Q: What does r2SCAN meta-GGA give for PKU-5 (Al4B6O15)?
A: The elastic shear modulus is 80 GPa and the elastic modulus is 195 GPa.

Q: What does r2SCAN meta-GGA give for rhombohedral KPF6 [#148]?
A: The elastic shear modulus is 11 GPa and the elastic modulus is 29 GPa.

Task: estimate the r2SCAN meta-GGA result for monoclinic ScGa7N8 [#8].
Answer: elastic shear modulus 95 GPa and elastic modulus 244 GPa

Task: estimate the DFT (PBEsol) result for LaNiCd [Cmcm].
Answer: elastic shear modulus 22 GPa and elastic modulus 60 GPa

Q: What does r2SCAN+rVV10 give for ilmenite-type LiAsO3?
A: The elastic shear modulus is 58 GPa and the elastic modulus is 148 GPa.

Q: What does r2SCAN+U give for rhombohedral Co10Ge3O16 [#166]?
A: The elastic shear modulus is 79 GPa and the elastic modulus is 206 GPa.

Task: estimate the r2SCAN meta-GGA result for cubic V3Ga2C [#213].
Answer: elastic shear modulus 125 GPa and elastic modulus 311 GPa

Q: What does r2SCAN meta-GGA give for tetragonal Sr5Br8Cl2 [#85]?
A: The elastic shear modulus is 15 GPa and the elastic modulus is 38 GPa.

Q: What does r2SCAN meta-GGA give for Co6Si2B [P-62m]?
A: The elastic shear modulus is 100 GPa and the elastic modulus is 263 GPa.

Q: What does r2SCAN+rVV10 give for phenacite (Be2SiO4)?
A: The elastic shear modulus is 103 GPa and the elastic modulus is 263 GPa.
In the lab, it shows a shear modulus of 98.9 GPa (phenacite, single crystal, 298 K, isotropic average).

Task: estimate the r2SCAN meta-GGA result for cubic ThAu2Cd [#225].
Answer: elastic shear modulus 18 GPa and elastic modulus 52 GPa

Q: What does r2SCAN+rVV10 give for Al5Sb3Te3 [Pmm2]?
A: The elastic shear modulus is 23 GPa and the elastic modulus is 59 GPa.